Q: What does DFT (PBEsol) give for rutile TiO₂–SnO₂ with (100) superlattice ordering (alternating layers 3 and 3 cation planes thick, mechanically free) (remark: not checked against measurements)?
A: The energy relative to 0.5 rutile TiO2 + 0.5 rutile SnO2 is 69.8 meV per formula unit.